{"formula": "added oxygen atom in amorphous Ni₅₅W₄₅", "case": "in one cell, at the highest saddle of the easiest endless path, with nearby atoms Ni 1.85, W 2.04, W 2.05, W 2.07, Ni 2.14, W 2.49 Å away, without zero-point energy", "xc": "PBEsol on rescaled r2SCAN geometries", "remark": "not checked against measurements; for H in metallic glasses such barriers are mostly above the measured ones; a learned potential made the glass", "activation energy of permeation (per atom, from triplet O2 gas) [eV]": -0.42}
{"formula": "added boron atom in amorphous Ta₃₆Si₁₄N₅₀", "case": "in one cell, at the highest saddle of the easiest endless path, with nearby atoms N 1.42, Si 1.94, Si 2.14, Ta 2.51, Ta 2.96 Å away, without zero-point energy", "xc": "RPBE on rescaled r2SCAN geometries", "remark": "not checked against measurements; for H in metallic glasses such barriers are mostly above the measured ones; a learned potential made the glass", "activation energy of permeation (per atom, from α-rhombohedral B) [eV]": 1.92, "activation energy of diffusion [eV]": 2.44}
{"formula": "added argon atom in amorphous WSi₂", "case": "mean over cells, without zero-point energy", "xc": "RPBE on rescaled r2SCAN geometries", "remark": "not checked against measurements; a cell of the glass isn't fully settled; the settled glass's own saddles weren't calculated, which makes the barrier unsure; the chain of hops may not join up in DFT; for H in metallic glasses such barriers are mostly above the measured ones; a learned potential made the glass", "activation energy of permeation (per atom, from Ar gas) [eV]": 8.97}
{"formula": "added nitrogen atom in amorphous W₃₆Si₁₄N₅₀", "case": "mean over cells, without zero-point energy", "xc": "RPBE on rescaled r2SCAN geometries", "remark": "not checked against measurements; an unconverged hop may be higher; one hop may have a higher saddle; leaves out a cell with no converged saddle; exchange with the host's own atoms wasn't searched, and may be easier; for H in metallic glasses such barriers are mostly above the measured ones; a learned potential made the glass", "activation energy of permeation (per atom, from N2 gas) [eV]": 2.13, "activation energy of diffusion [eV]": 3.16}